Calculated properties

| compound | space group | case | method | remark | result |
|---|---|---|---|---|---|
| Ge–H bond cleavage by F⁻ in the germanium cluster model GeH(GeH₃)(OH)–H in aqueous solution | - | 3 further explicit waters, etchant at 1 mol/L, associative path | ωB97M-V/SMD//B3LYP-D4 | this method missed its lab check; no saddle was found, so a constrained structure stands in for it | electronic energy of the second transition state relative to the separated reactants (Ge-H breaks) 87.8 kJ/mol |
| hydrogenated amorphous silicon carbonitride (a-SiCN:H, 21 at.% H, Si₄₆N₃₂C₂₆H₂₈ cell) | - | one Ne atom, at one cell's bottleneck, in a ring of 9 Si, 4 C and 5 N atoms, centred 1.45 Å from the nearest atom of the undisturbed glass, closest contact Ne to H 1.82 Å | r²SCAN on r²SCAN+rVV10 geometries | not checked against measurements; the glass is a bond-switching model | barrier to permeation (highest point of the easiest path through the glass, relative to the free gas) 1.09 eV; barrier to diffusion (highest point of the easiest path through the glass, relative to the lowest site) 1.10 eV |
| bare TiN(100) | - | reaction Ru(EtCp)2 → C14H17Ru* + H* (by C-H scission, on the surface's metal atoms; Ru(EtCp)2 = bis(ethylcyclopentadienyl)ruthenium) at a full inhibitor layer of N,N-dimethylaniline (bound by PhNMe2 → C8H10N* + ½ H2; 2.2 per nm²), less one molecule per cell,, 1.78 nm² cell, gas at 10 Pa | transition-state theory on optB88-vdW//r²SCAN+rVV10 | not checked against measurements; a higher saddle may lie on the way; an unconfirmed saddle; assumes that the H is carried off; its electronic state is in doubt; with estimated vibrations | log10 of the net rate per site in s⁻¹, ignoring competing reactions (150 °C) -16.5; log10 of the net rate per site in s⁻¹, ignoring competing reactions (250 °C) -11.1; log10 of the net rate per site in s⁻¹, ignoring competing reactions (350 °C) -9.2 |
| amorphous In-Ga-Zn-O (In:Ga:Zn = 2:1:1) | - | O atom (neighbours Zn at 1.92 Å (which has 4 O), Zn at 2.08 Å (4 O), In at 2.14 Å (5 O), In at 2.15 Å (5 O); 3.33 Å from the defect) at an O vacancy (charge +2; the missing O was bonded to 3 In and 1 Zn; nearest metals Zn at 2.1 Å, In at 2.2 Å, In at 2.8 Å, In at 2.9 Å and Ga at 3.1 Å) | LAK ΔSCF on r²SCAN geometries | not checked against measurements; a learned potential made the glass; includes a lasting rearrangement of the glass; without the cell's charged background, about 0.2 eV higher per unit of positive charge | core-level O 1s binding-energy shift (relative to its element's mean in the defect-free film) 0.36 eV |
| solution-phase oxidation by HO₂⁻ of the Si–Si linkage in SiH(SiH₃)F–SiH₃ (a cluster mimicking silicon, with water as solvent) | - | 3 further explicit waters, etchant at 1 mol/L, multistep oxidation | r²SCAN-D4/SMD//B3LYP-D4 | this method missed its lab check; rough, as its top isn't a saddle | Gibbs energy barrier at 25 °C (largest rise from the reactants or any minimum reached first, even off the path) 31.3 kJ/mol; log10 of the Eyring rate per bond in s⁻¹ (25 °C, 1 mol/L of etchant) 7.3 |
| an isolated pair of neutral N and O atoms | - | lowest electronic state found, head-on collision, by centre-of-mass energy | scalar-relativistic Hartree-Fock | not checked against measurements | distance of closest approach (at 1 eV) 0.935 Å; distance of closest approach (at 3 eV) 0.900 Å; distance of closest approach (at 10 eV) 0.823 Å; distance of closest approach (at 30 eV) 0.706 Å; distance of closest approach (at 100 eV) 0.554 Å; distance of closest approach (at 300 eV) 0.4032 Å |
| quartz (silica) | P3₂21 | nitrogen–aluminum defect pair (N_O–Al_Si), charge +1, spin 1/2, about C1 symmetry | r²SCAN on HSE06 geometries | - | net spin on all the Al atoms 0.00 electrons; net spin on all the N atoms 0.66 electrons; net spin on all the O atoms 0.33 electrons; net spin on all the Si atoms 0.01 electrons |
| the gas-phase ion-pair formation e⁻ + SiMeBr2 → SiBr2⁻ + CH3⁺ + e⁻ | - | - | r²SCAN-D4//ωB97X-D3(BJ) | not checked against measurements | thermochemical threshold energy at 0 K 10.69 eV |
| amorphous InGaZnO₄ quenched at 3 K/ps | - | Ga atom (bonded to 4 O at 1.84 to 1.87 Å), defect-free, quenched sample 2 | r²SCAN | such values missed their lab check; a learned potential made the glass | quadrupole coupling C_Q of ⁷¹Ga 10.3 MHz; field-gradient asymmetry η 0.22 |
| Ru(CH₂CHCHCH₂)* dissociation to Ru(CH₂CHCHCH)* + H* at the (101̄1) surface of ruthenium | - | - | optB88-vdW//rev-vdW-DF2 | the same calculation in rev-vdW-DF2 missed its lab check | activation barrier from the adsorbed reactant 0.47 eV |
| reaction SiOClBr(g) + e⁻ → SiOCl⁺(g) + Br(g) + 2e⁻ | - | - | r²SCAN-D4//ωB97X-D3(BJ) | not checked against measurements | thermochemical threshold energy at 0 K 12.99 eV |
| the aqueous conversion of [Fe(NH3)(H2O)5]²⁺ (octahedral, quintet) to [Fe(NH3)(H2O)4]²⁺ (trigonal bipyramidal, quintet) | - | balanced by liquid water | r²SCAN-D4/SMD//B3LYP-D4 with no outer waters | not checked against measurements | standard Gibbs energy change at 25 °C 13.8 kJ/mol |
| (1̄11)-oriented β-ZrF₄ surface | - | ligand transfer F* + Si(CH3)4 → CH3* + SiF(CH3)3, which hands CH3 to a top Zr atom (originally bonded to 6 F), 1.80 nm² cell | r²SCAN+rVV10 | - | zero-point correction to the activation barrier (from the adsorbed state) -0.01 eV; zero-point correction to the transition-state energy (relative to the separated reactants) 0.00 eV; zero-point correction to the adsorption energy before reaction 0 eV; zero-point correction to the reaction energy (from the separated reactants to the separated products) -0.05 eV |
| the reaction Mo(C2H5)F4* → MoF4* + C2H5* on Mo(110) | - | - | RPBE//rev-vdW-DF2 | DFT didn't follow the whole path | activation barrier from the adsorbed reactant 0.15 eV |
| P–Hf pair (neutral atoms, isolated) | - | lowest electronic state found, head-on collision, by centre-of-mass energy | scalar-relativistic LDA | not checked against measurements; lacks spin-orbit coupling, which matters here | distance of closest approach (at 1 eV) 1.675 Å; distance of closest approach (at 3 eV) 1.624 Å; distance of closest approach (at 10 eV) 1.491 Å; distance of closest approach (at 30 eV) 1.292 Å; distance of closest approach (at 100 eV) 1.033 Å |
| hydroxyl-terminated α-Al₂O₃(0001) at a bridging OH coverage of 15.3 nm⁻² | - | intact adsorbed GeF4, coverage 0.73 per nm² | r²SCAN on r²SCAN+rVV10 geometries | - | shift of the vacuum level by the adsorbate (relative to the adsorbate-free surface) 1.12 eV |
| AlHBr2 adsorbed on Al-terminated γ-TiAl(110) | - | - | rev-vdW-DF2 | this method missed its lab check | adsorption energy (negative if bound) -2.10 eV; formation energy (against Al(s), HBr(g) and H2(g)) -3.75 eV |
| Cl-covered monoclinic HfO₂(1̄11), 9.2 Cl atoms/nm² | - | reaction Hf(CH3)3* + Cl* → Hf vacancy + HfCl(CH3)3(g) at a top Hf atom (originally bonded to 4 O and 3 Cl), 1.31 nm² cell | rev-vdW-DF2//r²SCAN+rVV10 | not checked against measurements; includes the strain of a crowded layer; may include a rearrangement of the surface | desorption energy of the etch product 1.22 eV |
| amorphous In-Ga-Zn-O (In:Ga:Zn = 1:2:1) | - | Ga atom (bonded to 4 O; to 5 O without the defect; 2.68 Å from the defect) at an O vacancy holding one H (charge +1; as H on metal; the missing O was bonded to 3 Ga; nearest metals Ga at 1.7 Å, Ga at 2.7 Å, Zn at 3.2 Å, Ga at 3.3 Å and Zn at 3.5 Å) | LAK on r²SCAN geometries | such values missed their lab check; a learned potential made the glass | quadrupole coupling C_Q of ⁷¹Ga -14.5 MHz |
| β-phase Ga₂O₃ (C2/m) at a doping level of 1.6×10²¹ cm⁻³ (Sn substituting for 4.17% of the Ga atoms) | - | periodic array of neutral dopants, site beside 6 O, at the undoped r2SCAN lattice, site symmetry m | r²SCAN | not checked against measurements | lattice strain along a if the cell were freed 0.776 %; lattice strain along b if the cell were freed 0.672 %; lattice strain normal to a and b if the cell were freed 0.593 %; linear lattice strain per dopant density 4.29 Å³; calculated change in the band gap from the dopants' lattice strain alone -0.163 eV |
| bixbyite indium oxide | - | antimony dopant on an indium site (Sb_In), S6-symmetric In site, charge +2, no free-carrier scattering, 1e20 defects/cm³ | r²SCAN + T-matrix and Boltzmann transport | this method missed its lab check on dopants that give free carriers; the defect's scattering is probably a little low | lattice thermal conductivity at 200 K 21.7 W/(m K); lattice thermal conductivity at 400 K 9.35 W/(m K); lattice thermal conductivity at 600 K 6.21 W/(m K) |
| free pair of neutral gallium atoms | - | lowest electronic state found, relative to the separate atoms | scalar-relativistic CCSD(T) | not checked against measurements | interaction energy (2.2 Å apart) -1.018 eV |
| P63mc phase of ZnO incorporating 1.2×10²¹ Ti atoms per cm³ in place of 2.78% of its Zn atoms | - | periodic array of neutral dopants, at the undoped r2SCAN lattice, no spin-orbit coupling | TASK on r²SCAN geometries | not checked against measurements; dopant states pin the Fermi level, so the carrier count is an estimate | mean energy of the third-lowest minority-spin Ti d level in the conduction band (above the valence band edge) 5.10 eV; bottom of the third-lowest minority-spin Ti d level in the conduction band (above the valence band edge) 4.76 eV; top of the third-lowest minority-spin Ti d level in the conduction band (above the valence band edge) 5.52 eV; filling of the third-lowest minority-spin Ti d level in the conduction band 0.0 %; share on Ti of the third-lowest minority-spin Ti d level in the conduction band 58 % |
| vapor-phase oxidative addition (OA) step RhCl(PF₃) + CH₄ → RhH(CH₃)Cl(PF₃) | - | - | ωB97X-D3(BJ) | - | Hirshfeld charge on the Rh in the product 0.30 e |
| the gas-phase dissociative electron attachment e⁻ + SiBrI → SiBr + I⁻ | - | - | ωB97M-V//ωB97X-D3(BJ) | not checked against measurements | thermochemical threshold energy at 0 K -0.05 eV |
| OH-terminated amorphous Ta₂O₅ (4.7 OH nm⁻²) | - | reaction AcOH* → AcOH at a full inhibitor layer of acetic acid (bound by AcOH + OH* → C2H3O2* + H2O; 3.9 per nm²), 1.27 nm² cell | transition-state theory on optB88-vdW//r²SCAN+rVV10 | r2SCAN+rVV10 missed its lab check on layers' densities and losses; one patch of a glass that a learned potential made; the slab has a lower form; with estimated vibrations | Arrhenius activation energy of desorption of the gaseous product (250 °C) 0.50 eV; log10 of the rate constant of desorption of the gaseous product in s⁻¹ (250 °C) 11.5 |
| the gas-phase reaction HiPr-amd → CH3CH(CH3)NC(CH3)NC(CH3)CH3 + H2 | - | HiPr-amd: N,N'-diisopropylacetamidine | ωB97M-V//PBE0-D3(BJ) | this method missed its lab check on main-group barriers | activation enthalpy at 298 K (one step) 229.0 kJ/mol |
| amorphous In-Ga-Zn-O (In:Ga:Zn = 1:3:6) | - | O atom (of a hydroxyl; neighbours Zn at 2.03 Å (which has 4 O), Zn at 2.11 Å (5 O), In at 2.28 Å (5 O); H at 1.002 Å; 1.0 Å from the defect) at interstitial H (charge +1; as a hydroxyl; nearest metals Zn at 2.4 Å, Zn at 2.5 Å, Zn at 2.7 Å, Ga at 2.9 Å and In at 2.9 Å) | LAK ΔSCF on r²SCAN geometries | a learned potential made the glass; without the cell's charged background, about 0.2 eV higher per unit of positive charge | core-level O 1s binding-energy shift (relative to its element's mean in the defect-free film) 1.51 eV |
| short-circuited Cr/PbTiO₃/Cr heterostructure (tetragonal P4mm film, all layers (001)-oriented) | - | 17 cation planes thick, ending in PbO, bcc Cr strained to fit the film, abrupt single-domain model, planes counted from the interface that the polarization points away from | r²SCAN+rVV10 | not checked against measurements | density of states at the Fermi level in cation plane 1 0.10 per eV per cation; density of states at the Fermi level in cation plane 2 0.43 per eV per cation; density of states at the Fermi level in cation plane 3 0.012 per eV per cation; density of states at the Fermi level in cation plane 4 0.32 per eV per cation; density of states at the Fermi level in cation plane 5 0.0031 per eV per cation; density of states at the Fermi level in cation plane 6 0.19 per eV per cation |
| gas-phase ligand exchange Ru(CH3)Cp(CO)2 + AlH3 → RuH(CH3)(CO)2 + AlH2Cp | - | - | transition-state theory with Eckart tunneling on PW6B95-D3(BJ)//ωB97X-D3(BJ) | not checked against measurements; in ωB97M-V at 300 °C it's limited by the products' separation, so only an upper bound | log10 of the rate constant in cm³ molecule⁻¹ s⁻¹ (100 °C, high-pressure limit) -25.2; log10 of the rate constant in cm³ molecule⁻¹ s⁻¹ (200 °C, high-pressure limit) -21.1; log10 of the rate constant in cm³ molecule⁻¹ s⁻¹ (300 °C, high-pressure limit) -18.5; log10 of the rate constant in cm³ molecule⁻¹ s⁻¹ (400 °C, high-pressure limit) -17.0 |
| gas-phase reaction SiMe2F2 → SiMeF2 + Me | - | - | a collision-limit estimate on ωB97M-V//PBE0-D3(BJ) | not checked against measurements | log10 of an upper bound on the high-pressure rate constant in s⁻¹ (200 °C) -27.2; log10 of an upper bound on the high-pressure rate constant in s⁻¹ (300 °C) -19.2; log10 of an upper bound on the high-pressure rate constant in s⁻¹ (400 °C) -13.6 |
| Ir* on Ir(111) in the presence of 16.5 preadsorbed Si* per nm² | - | 1.03 nm² cell | RPBE//rev-vdW-DF2 | the same calculation in rev-vdW-DF2 missed its lab check on clean surfaces; the surface itself rearranges; the layer has a lower arrangement that the search missed; the layer is metastable | formation energy (against Ir(s)) -0.97 eV; change in adsorption energy from the clean surface (positive if weaker) -2.68 eV |